DFT results

formula, system, theory, distance from Mg to Sb (the 4 nearest Sb) [Å]
cubic GaSb, "Mg_Ga defect, charge state -1", DFT-PBEsol, 2.73